Simulation summary

crystal	symmetry	theory	result	observed
Zn13Ga3	Amm2	r²SCAN	distance between nearest gallium atoms 2.51 Å; distance between nearest zinc atoms 2.51 Å; Zn–Ga nearest-neighbor distance 2.52 Å	-
Ca3Pd2Ga4	C2/m	r²SCAN	plasma frequency 3.31 eV; root-mean-square Fermi velocity 4.38 ×10⁵ m/s; λ × ρ0 20.9 ×10⁻¹⁶ Ω m²; lowest plasma frequency ωp 2.67 eV; Drude plasma energy (maximum over directions) 4.00 eV; ρλ product along the best axis 15.1 ×10⁻¹⁶ Ω m²	-
FePd4Ag	Pmmm	r²SCAN	principal EFG component Vzz at the Fe site -1.06 ×10²¹ V/m²; EFG asymmetry parameter η at the Fe site 0.35; principal EFG component Vzz at the Ag site 0.81 ×10²¹ V/m²; EFG asymmetry parameter η at the Ag site 0.42	-
Ca3Ga2	Immm	r²SCAN	hyperbolic spectral bandwidth Δ(ħω) 0.19 eV; mean imaginary part of the interband dielectric function from 800 to 2500 nm 22	-
Y2FeB	R3m	r2SCAN+rVV10	ε2 at 0.5 eV excluding the intraband (Drude) term 56; ε2 at 0.75 eV excluding the intraband (Drude) term 34; ε2 at 1 eV excluding the intraband (Drude) term 40; ε2 at 1.25 eV excluding the intraband (Drude) term 28; ε2 at 1.5 eV excluding the intraband (Drude) term 27; ε2 at 2 eV excluding the intraband (Drude) term 19	-
Sr2Pt2Au	C2/c	r²SCAN	cell volume per atom 23.7 Å^3/atom	-
Ag2S	Ama2	r²SCAN	heat of formation -0.09 eV/atom	Ag2S (α, orthorhombic, P21/c): formation enthalpy = -32.6 kJ/mol (298 K)
Sr2ScF7	P21/c	r²SCAN	C11 97.3 GPa; C12 55.4 GPa; C13 53.8 GPa; C22 136 GPa; C23 61.9 GPa; C33 130 GPa	-
Mn4TiS8	R-3m	r²SCAN	plasma frequency 1.78 eV; root-mean-square Fermi velocity 2.28 ×10⁵ m/s; λ × ρ0 39.4 ×10⁻¹⁶ Ω m²; lowest plasma frequency ωp 1.75 eV; Drude plasma energy (maximum over directions) 1.79 eV; ρλ product along the best axis 35.4 ×10⁻¹⁶ Ω m²	-
RhTeS2	R-3m	r²SCAN	n(S 3p) per atom summed over filled states 4.4; sulfur 3p band centre (filled states only, Fermi level at zero) -4.36 eV	-
NbNi5Zn4	P4/mmm	r²SCAN	heat of formation -0.24 eV/atom	-
VSb3(PO4)4	Pm	r2SCAN+U	TC 0.64 K; TMF 1.9 K; asymptotic Curie temperature 1.9 K; magnon energy bandwidth 1.0 meV; spin-wave exchange stiffness D 0.94 meV Å²; Aex 0.00 pJ/m	-
Sr6N3I2Cl	P-3m1	r2SCAN+rVV10	shear modulus of elasticity 31.3 GPa; modulus of elasticity 77.9 GPa; Poisson ratio 0.24; volumetric mass density 4.69 g/cm3; B 50.6 GPa; universal elastic anisotropy index 0.21	-
ordered YSe0.8S0.2	I4/mmm	r²SCAN	L* 82; CIE 1976 a* coordinate -1; yellowness (b*) 40; CIELAB chroma C* 40	-
ordered CaAuIn1.5Al0.5	Cm	r²SCAN	N_3d(EF) of Ca in states/(eV·Ca atom) 0.31; N_5d(EF) of Au in states/(eV·Au atom) 0.047; N_5s(EF) of In in states/(eV·In atom) 0.039; N_5p(EF) of In in states/(eV·In atom) 0.29; N_3p(EF) of Al in states/(eV·Al atom) 0.25	-
UNi2In	Fm-3m	r²SCAN	L* 78; CIE 1976 a* coordinate -5; yellowness (b*) 6; CIELAB chroma C* 8	-
NbW14Mo	Cmmm	r²SCAN	ε2 at 0.5 eV excluding the intraband (Drude) term 21; ε2 at 0.75 eV excluding the intraband (Drude) term 25; ε2 at 1 eV excluding the intraband (Drude) term 21; ε2 at 1.25 eV excluding the intraband (Drude) term 23; ε2 at 1.5 eV excluding the intraband (Drude) term 26; ε2 at 2 eV excluding the intraband (Drude) term 26	-
Y6Ge2AsS3	C2/m	r²SCAN	ε2 at 3 eV excluding the intraband (Drude) term 7.8; ε2 at 5 eV excluding the intraband (Drude) term 7.2	-
Bi2NiScO6	Pc	r2SCAN+U	n(Sc 3d) per atom summed over filled states 1.2; Sc 3d-band center vs. VBM (occupied states) -3.35 eV; n(O 2p) per atom summed over filled states 5.0; O 2p-band center vs. VBM (occupied states) -2.87 eV	-
NaNpVCl6	P-31c	r2SCAN+U+rVV10 shifted to the HSE06 gap	long-wavelength refractive index 1.75; high-frequency dielectric constant ε∞ 3.06; RI at 589 nm 1.78; optical birefringence (λ → ∞) 0.062; birefringence at 589 nm 0.071; Vd 39	-
Sc3NiZn	Cmcm	r²SCAN	shear modulus of elasticity 41.0 GPa; modulus of elasticity 106 GPa; Poisson ratio 0.29; volumetric mass density 4.62 g/cm3; B 81.9 GPa; universal elastic anisotropy index 0.09	-
Mn2Co3Ge	P-3m1	r²SCAN	n(Mn 3d) per atom summed over filled states 5.8; manganese 3d band centre (filled states only, Fermi level at zero) -2.21 eV; n(Co 3d) per atom summed over filled states 7.9; cobalt 3d band centre (filled states only, Fermi level at zero) -1.86 eV; n(Ge 4s) per atom summed over filled states 1.4; germanium 4s band centre (filled states only, Fermi level at zero) -9.92 eV	-
ScGeSe	P4/nmm	r²SCAN	distance between nearest germanium atoms 2.62 Å; Sc–Se nearest-neighbor distance 2.74 Å	-
K2PbCrCl6	P-1	r2SCAN+U+rVV10	net spin moment 0.00 μ_B/atom	-